First-principles data

At the rev-vdW-DF2 level, IrF6* dissociation to IrF5* + F* on CH3/Ir(111) with 5.8 CH3 species/nm² (surface cell area 1.03 nm²) (remark: the saddle has no imaginary mode on a rigid slab) shows an iridium-fluorine distance in the activated complex (bond being broken) of 2.85 angstrom, a net atomic Bader charges summed over the adsorbate in the transition state of -1.63 e and a zero-point energy correction to the forward activation energy of -0.01 eV.